Computed values

Q: What does DFT (r2SCAN) give for Ga2Si2S3O3 in P1 (in the unit cell of Al2Si2S3O3)?
A: The calculated minimum vertical band gap is 2.483 eV.

Task: estimate the rev-vdW-DF2 result for Mg5Zr3 in I4/mmm.
Answer: average volume per atom 21.8 Å3/atom

Q: What does GW (G0W0 from HSE06) give for ordered InP0.6As0.2Sb0.2 in Cm (+1.5% biaxial strain parallel to (001))?
A: The calculated minimum vertical band gap is 0.692 eV.

Task: estimate the PET-OMAD-S (machine-learned potential) result for BeCu2Br4 in I-42m.
Answer: lowest zone-center optical phonon frequency (negative if imaginary) 52.90 1/cm

Q: What does hybrid DFT (HSE06) give for FeCoNi3 in Cm (remark: doubtful: the cell isn't fully relaxed)?
A: The net magnetic moment μ is 1.49 μB per atom.

Q: What does PET-OMAD-S (machine-learned potential) give for zinc aluminum telluride in P-42m?
A: The average volume per atom is 29.7 Å3/atom.

Q: What does rVV10 give for ordered TlGaS1.5Se0.5 in Cm?
A: The harmonic average of the effective mass of holes over crystal directions is 0.685 mₑ.

Q: What does hybrid DFT (HSE06) give for Zn5SnSi in P4/mmm?
A: The formation energy from the elements is 0.17 eV per atom.

Task: estimate the DFT (LDA) result for B2 LaTl.
Answer: DOS within ~0.4 eV of EF 0.958 states/eV per atom

Task: estimate the DFT (r2SCAN) result for V2Mo3 in Fmmm.
Answer: average volume per atom 14.6 Å3/atom

Q: What does hybrid DFT (HSE06) give for CsRb2Ir3S6 in Cm?
A: The average distance between Cs and its 16 nearest neighbours is 3.635 Å and the average distance between Rb and its 16 nearest neighbours is 3.633 Å.

Task: estimate the hybrid DFT (HSE06) result for ordered In0.4Al0.6N in R3m (under an applied pressure of 10 GPa).
Answer: calculated minimum vertical band gap 2.238 eV

Q: What does DFT (PBEsol) give for Sn2CGe in P-4m2?
A: The compression modulus is 79 GPa.

Task: estimate the DFT (PBEsol) result for SrLiZn in P4/nmm.
Answer: average volume per atom 26.5 Å3/atom

Task: estimate the hybrid DFT (HSE06) result for Ca3InO in Pm-3m.
Answer: average volume per atom 23.2 Å3/atom

Task: estimate the r²SCAN+rVV10 result for HgMn3Se3Te in P3m1 (remark: not the ground state).
Answer: effective mass of electrons 0.07 mₑ